First-principles data

Formula	System	Theory	Remark	Total-energy difference E − E(polar) [meV per 5-atom cell]
α-In2Se3-type monolayer of Ga2SeTe2 (Te-Ga-Se-Ga-Te from the bottom)	in a form with both metals fourfold, on the polar form's lattice	DFT (LDA)	not checked against measurements; the gap closes away from the polar form, so it's sensitive to the k-mesh	-8.04
α-In2Se3-structured AlInSe2Te monolayer ordered Se-Al-Te-In-Se from its bottom face	polar AbBaC stacking held at the lattice of the polar form, whose tetrahedral metal is at the bottom	DFT (LDA)	not checked against measurements; rough, as the gap is nearly or fully closed; the gap closes away from the polar form, so it's sensitive to the k-mesh; the polar form is unstable	-14.61
Ga2Te3 monolayer in the α-In2Se3 structural family	in a form with both metals fourfold, on the polar form's lattice	r2SCAN+rVV10	not checked against measurements; the gap closes away from the polar form, so it's sensitive to the k-mesh; the polar form is unstable	-110.07
an α-In2Se3-type monolayer of Al2SSe2 (Se-Al-S-Al-Se from the bottom)	in a form that is polar, but stacked as AbBaC, on its own relaxed lattice	DFT-r2SCAN	not checked against measurements	7.68
monolayer Ga2S2Se in the α-In2Se3 structure with atomic sequence S–Ga–S–Ga–Se from bottom to top	polar AbBaC stacking held at the lattice of the polar form, whose tetrahedral metal is at the bottom	DFT-r2SCAN	not checked against measurements	7.37
α-In2Se3-type monolayer of In2SSe2 (S-In-Se-In-Se from the bottom)	energy zero: polar form, fourfold metal down, structure: polarization reversed, lattice relaxed for this structure	DFT (LDA)	not checked against measurements	6.53
an α-In2Se3-type monolayer of In2S3	in a form with sixfold metals and the middle anion off-centre, on the polar form's lattice	DFT (LDA)	not checked against measurements	-49.12
α-In2Se3-structured AlInS2Se monolayer ordered S-Al-Se-In-S from its bottom face	the polar form is the one with its fourfold metal below, in a form with sixfold metals and the middle anion off-centre, on its own relaxed lattice	DFT-r2SCAN	not checked against measurements	80.10